Computed values

r2SCAN+U predicts that FeMnSr2O6 (Fm-3m) has an energy of formation of -2.37 eV/atom.
DFT-r2SCAN gives YbHCl (P4/nmm) an energy of formation of -1.70 eV/atom.